Computed values

At the HSE06 level, La on Zr's site next to Y on Hf's site in HfZrO4 in Pc (polar orthorhombic phase, Hf and Zr in alternate (001) planes, charge -1, spin 1/2, about C1 symmetry, nucleus: Zr with 7 O at 2.03 to 2.31 Å, 2.13 Å from the atom with the most spin) (remark: this charge is never the stable one; the sign means little, as η is near 1) shows an e²qQ/h (⁹¹Zr) of 33.1 MHz and a η_EFG of 0.98.
According to r²SCAN on HSE06 geometries, a Ga–Al defect pair (GaZr–AlZr) in baddeleyite (ZrO2) (charge -1, spin 1/2, about C1 symmetry, nucleus: Zr with 7 O at 2.03 to 2.29 Å, 2.23 Å from the atom with the most spin) (remark: this charge is never the stable one) has an e²qQ/h (⁹¹Zr) of 34.5 MHz and a N↑ − N↓ in the atom's Voronoi cell of -0.009 electrons.